| Formula | Space group | Case | Functional | Density of electronic states g(E) within roughly 0.4 eV on either side of the Fermi level [states/eV per atom] |
|---|---|---|---|---|
| monoclinic W2HfSnSe8 | No. 12 | with the lattice vectors of W2HfSnS8 | PBE | 0.447 |